{"compound": "CrPd₃ intermetallic", "space_group": "I4/mmm", "method": "r2SCAN", "ratio of absorption cross-section to particle volume for a small sphere suspended in water at wavelengths of 400 to 700 nm [μm²/μm³]": 19, "ratio of absorption cross-section to particle volume for a small sphere suspended in water at wavelengths of 700 to 1350 nm [μm²/μm³]": 4.0}
{"compound": "lithium platinum phosphide Li₂PtP", "space_group": "R3m", "method": "r2SCAN", "ratio of absorption cross-section to particle volume for a small sphere suspended in water at wavelengths of 400 to 700 nm [μm²/μm³]": 22, "ratio of absorption cross-section to particle volume for a small sphere suspended in water at wavelengths of 700 to 1350 nm [μm²/μm³]": 3.4}
{"compound": "calcium rhodium zinc boride Ca₂Rh₅ZnB₂", "space_group": "P4/mbm", "method": "r2SCAN", "ratio of absorption cross-section to particle volume for a small sphere suspended in water at wavelengths of 400 to 700 nm [μm²/μm³]": 20, "ratio of absorption cross-section to particle volume for a small sphere suspended in water at wavelengths of 700 to 1350 nm [μm²/μm³]": 6.6}
{"compound": "lanthanum palladium platinum antimonide La₂Pd₃PtSb₄", "space_group": "P4̄m2", "method": "r2SCAN", "ratio of absorption cross-section to particle volume for a small sphere suspended in water at wavelengths of 400 to 700 nm [μm²/μm³]": 18, "ratio of absorption cross-section to particle volume for a small sphere suspended in water at wavelengths of 700 to 1350 nm [μm²/μm³]": 7.6}
{"compound": "Ti₂CTe", "space_group": "R3m", "method": "r2SCAN", "ratio of absorption cross-section to particle volume for a small sphere suspended in water at wavelengths of 400 to 700 nm [μm²/μm³]": 14, "ratio of absorption cross-section to particle volume for a small sphere suspended in water at wavelengths of 700 to 1350 nm [μm²/μm³]": 5.7}
{"compound": "MgPdGa₆ intermetallic", "space_group": "C2/m", "method": "r2SCAN", "ratio of absorption cross-section to particle volume for a small sphere suspended in water at wavelengths of 400 to 700 nm [μm²/μm³]": 7.4, "ratio of absorption cross-section to particle volume for a small sphere suspended in water at wavelengths of 700 to 1350 nm [μm²/μm³]": 2.1}
{"compound": "Mg6GaO8", "space_group": "Fm-3m", "method": "r2SCAN", "ratio of absorption cross-section to particle volume for a small sphere suspended in water at wavelengths of 400 to 700 nm [μm²/μm³]": 5.0, "ratio of absorption cross-section to particle volume for a small sphere suspended in water at wavelengths of 700 to 1350 nm [μm²/μm³]": 12}
{"compound": "yttrium magnesium palladium silicide Y₃Mg₃PdSi₂", "space_group": "P6̄2m", "method": "r2SCAN", "ratio of absorption cross-section to particle volume for a small sphere suspended in water at wavelengths of 400 to 700 nm [μm²/μm³]": 15, "ratio of absorption cross-section to particle volume for a small sphere suspended in water at wavelengths of 700 to 1350 nm [μm²/μm³]": 5.6}
{"compound": "SmAuAl intermetallic", "space_group": "Pnma", "method": "r2SCAN", "ratio of absorption cross-section to particle volume for a small sphere suspended in water at wavelengths of 400 to 700 nm [μm²/μm³]": 22, "ratio of absorption cross-section to particle volume for a small sphere suspended in water at wavelengths of 700 to 1350 nm [μm²/μm³]": 5.6}
{"compound": "CaNiPd intermetallic", "space_group": "Imma", "method": "r2SCAN", "ratio of absorption cross-section to particle volume for a small sphere suspended in water at wavelengths of 400 to 700 nm [μm²/μm³]": 21, "ratio of absorption cross-section to particle volume for a small sphere suspended in water at wavelengths of 700 to 1350 nm [μm²/μm³]": 5.2}
{"compound": "CaMgPd", "space_group": "P-62m", "method": "r2SCAN", "ratio of absorption cross-section to particle volume for a small sphere suspended in water at wavelengths of 400 to 700 nm [μm²/μm³]": 35, "ratio of absorption cross-section to particle volume for a small sphere suspended in water at wavelengths of 700 to 1350 nm [μm²/μm³]": 3.5}
{"compound": "yttrium nickel rhodium silicide Y₂Ni₃RhSi₄", "space_group": "P4̄m2", "method": "r2SCAN", "ratio of absorption cross-section to particle volume for a small sphere suspended in water at wavelengths of 400 to 700 nm [μm²/μm³]": 18, "ratio of absorption cross-section to particle volume for a small sphere suspended in water at wavelengths of 700 to 1350 nm [μm²/μm³]": 6.9}
{"compound": "Zr2Co6C", "space_group": "Fm-3m", "method": "r2SCAN", "ratio of absorption cross-section to particle volume for a small sphere suspended in water at wavelengths of 400 to 700 nm [μm²/μm³]": 8.0, "ratio of absorption cross-section to particle volume for a small sphere suspended in water at wavelengths of 700 to 1350 nm [μm²/μm³]": 2.9}
{"compound": "rubidium tin antimonide Rb₃SnSb₃", "space_group": "Cm", "method": "r2SCAN+rVV10", "ratio of absorption cross-section to particle volume for a small sphere suspended in water at wavelengths of 400 to 700 nm [μm²/μm³]": 8.7, "ratio of absorption cross-section to particle volume for a small sphere suspended in water at wavelengths of 700 to 1350 nm [μm²/μm³]": 1.6}
{"compound": "FeZn13", "space_group": "C2/m", "method": "r2SCAN", "ratio of absorption cross-section to particle volume for a small sphere suspended in water at wavelengths of 400 to 700 nm [μm²/μm³]": 7.8, "ratio of absorption cross-section to particle volume for a small sphere suspended in water at wavelengths of 700 to 1350 nm [μm²/μm³]": 3.0}
{"compound": "Fe5Pt", "space_group": "Cmmm", "method": "r2SCAN", "ratio of absorption cross-section to particle volume for a small sphere suspended in water at wavelengths of 400 to 700 nm [μm²/μm³]": 16, "ratio of absorption cross-section to particle volume for a small sphere suspended in water at wavelengths of 700 to 1350 nm [μm²/μm³]": 4.9}
{"compound": "ZrPd₉Al₂ intermetallic", "space_group": "P4/mmm", "method": "r2SCAN", "ratio of absorption cross-section to particle volume for a small sphere suspended in water at wavelengths of 400 to 700 nm [μm²/μm³]": 12, "ratio of absorption cross-section to particle volume for a small sphere suspended in water at wavelengths of 700 to 1350 nm [μm²/μm³]": 4.2}
{"compound": "Mg₃PtBi intermetallic", "space_group": "P2₁/m", "method": "r2SCAN", "ratio of absorption cross-section to particle volume for a small sphere suspended in water at wavelengths of 400 to 700 nm [μm²/μm³]": 12, "ratio of absorption cross-section to particle volume for a small sphere suspended in water at wavelengths of 700 to 1350 nm [μm²/μm³]": 5.0}
{"compound": "Y3ZrP4", "space_group": "Cmmm", "method": "r2SCAN", "ratio of absorption cross-section to particle volume for a small sphere suspended in water at wavelengths of 400 to 700 nm [μm²/μm³]": 12, "ratio of absorption cross-section to particle volume for a small sphere suspended in water at wavelengths of 700 to 1350 nm [μm²/μm³]": 9.5}
{"compound": "Rh2CuIn", "space_group": "P4/mmm", "method": "r2SCAN", "ratio of absorption cross-section to particle volume for a small sphere suspended in water at wavelengths of 400 to 700 nm [μm²/μm³]": 17, "ratio of absorption cross-section to particle volume for a small sphere suspended in water at wavelengths of 700 to 1350 nm [μm²/μm³]": 6.3}
{"compound": "Zr₄AuC₂S", "space_group": "P6̄m2", "method": "r2SCAN", "ratio of absorption cross-section to particle volume for a small sphere suspended in water at wavelengths of 400 to 700 nm [μm²/μm³]": 17, "ratio of absorption cross-section to particle volume for a small sphere suspended in water at wavelengths of 700 to 1350 nm [μm²/μm³]": 6.1}
{"compound": "Zr₈Ga₄CN₃", "space_group": "P3̄m1", "method": "r2SCAN", "ratio of absorption cross-section to particle volume for a small sphere suspended in water at wavelengths of 400 to 700 nm [μm²/μm³]": 14, "ratio of absorption cross-section to particle volume for a small sphere suspended in water at wavelengths of 700 to 1350 nm [μm²/μm³]": 5.2}
{"compound": "SrCaAgAu intermetallic", "space_group": "Amm2", "method": "r2SCAN", "ratio of absorption cross-section to particle volume for a small sphere suspended in water at wavelengths of 400 to 700 nm [μm²/μm³]": 37, "ratio of absorption cross-section to particle volume for a small sphere suspended in water at wavelengths of 700 to 1350 nm [μm²/μm³]": 7.7}
{"compound": "SrMgZnAl₂ intermetallic", "space_group": "Imm2", "method": "r2SCAN", "ratio of absorption cross-section to particle volume for a small sphere suspended in water at wavelengths of 400 to 700 nm [μm²/μm³]": 14, "ratio of absorption cross-section to particle volume for a small sphere suspended in water at wavelengths of 700 to 1350 nm [μm²/μm³]": 6.3}
{"compound": "gold arsenide AuAs₂", "space_group": "C2/c", "method": "r2SCAN", "ratio of absorption cross-section to particle volume for a small sphere suspended in water at wavelengths of 400 to 700 nm [μm²/μm³]": 10, "ratio of absorption cross-section to particle volume for a small sphere suspended in water at wavelengths of 700 to 1350 nm [μm²/μm³]": 6.9}
{"compound": "Sc₂Mg₂Hf₃ intermetallic", "space_group": "Cmmm", "method": "r2SCAN", "ratio of absorption cross-section to particle volume for a small sphere suspended in water at wavelengths of 400 to 700 nm [μm²/μm³]": 21, "ratio of absorption cross-section to particle volume for a small sphere suspended in water at wavelengths of 700 to 1350 nm [μm²/μm³]": 4.2}
{"compound": "MgTiAu2", "space_group": "Fm-3m", "method": "r2SCAN", "ratio of absorption cross-section to particle volume for a small sphere suspended in water at wavelengths of 400 to 700 nm [μm²/μm³]": 18, "ratio of absorption cross-section to particle volume for a small sphere suspended in water at wavelengths of 700 to 1350 nm [μm²/μm³]": 7.8}
{"compound": "barium copper phosphide Ba₂Cu₆P₃", "space_group": "P6̄2m", "method": "r2SCAN", "ratio of absorption cross-section to particle volume for a small sphere suspended in water at wavelengths of 400 to 700 nm [μm²/μm³]": 17, "ratio of absorption cross-section to particle volume for a small sphere suspended in water at wavelengths of 700 to 1350 nm [μm²/μm³]": 4.4}
{"compound": "CaSb₂P", "space_group": "P4mm", "method": "r2SCAN+rVV10", "ratio of absorption cross-section to particle volume for a small sphere suspended in water at wavelengths of 400 to 700 nm [μm²/μm³]": 15, "ratio of absorption cross-section to particle volume for a small sphere suspended in water at wavelengths of 700 to 1350 nm [μm²/μm³]": 7.2}
{"compound": "calcium zinc silicide Ca₂Zn₅Si", "space_group": "Cmcm", "method": "r2SCAN", "ratio of absorption cross-section to particle volume for a small sphere suspended in water at wavelengths of 400 to 700 nm [μm²/μm³]": 19, "ratio of absorption cross-section to particle volume for a small sphere suspended in water at wavelengths of 700 to 1350 nm [μm²/μm³]": 5.5}
{"compound": "LuMg₂ Laves phase", "method": "r2SCAN", "ratio of absorption cross-section to particle volume for a small sphere suspended in water at wavelengths of 400 to 700 nm [μm²/μm³]": 24, "ratio of absorption cross-section to particle volume for a small sphere suspended in water at wavelengths of 700 to 1350 nm [μm²/μm³]": 3.9}
{"compound": "Zr6AuTe2", "space_group": "P-62m", "method": "r2SCAN", "ratio of absorption cross-section to particle volume for a small sphere suspended in water at wavelengths of 400 to 700 nm [μm²/μm³]": 15, "ratio of absorption cross-section to particle volume for a small sphere suspended in water at wavelengths of 700 to 1350 nm [μm²/μm³]": 4.5}